First-principles data

| Crystal | Symmetry | Case | Method | Result |
|---|---|---|---|---|
| rhombohedral Al₄NPSb₂ | R3m | - | LAK | density of states within about 0.2 eV of the Fermi level 0.144 states/eV per atom |
| Re2Cr | P-3m1 | +2.4% biaxial strain in the (10-10) plane, other dimensions held | r2SCAN | density of states within about 0.2 eV of the Fermi level 1.042 states/eV per atom |
| tetragonal AlCuNi₆ | P4/mmm | +1.8% shear deformation between [001] and [110] | PBEsol | density of states within about 0.2 eV of the Fermi level 1.085 states/eV per atom; spin polarisation near the Fermi level -39.18 %; largest spin moment on one atom 0.417 μB; energy relative to the unstrained cell 1.401 meV/atom; shear stress 2.323 GPa |
| rhombohedral In₂NTe | R-3m | - | PBEsol | density of states within about 0.2 eV of the Fermi level 0.396 states/eV per atom; mean Fermi velocity 6.945 10⁵ m/s |
| TiMoCN | P3m1 | on the lattice of ZrMoCN | LDA | density of states within about 0.2 eV of the Fermi level 0.931 states/eV per atom; mean Fermi velocity 2.345 10⁵ m/s |
| tetragonal Al₅CuNbW | P4/mmm | - | PBEsol | density of states within about 0.2 eV of the Fermi level 0.402 states/eV per atom |
| orthorhombic SnTlZn₃Pt₃ | Amm2 | - | PBE | density of states within about 0.2 eV of the Fermi level 0.282 states/eV per atom |
| orthorhombic AgPt₃ | Cmmm | under uniaxial strain of -1.5% in the [001] direction | r2SCAN | density of states within about 0.2 eV of the Fermi level 0.793 states/eV per atom |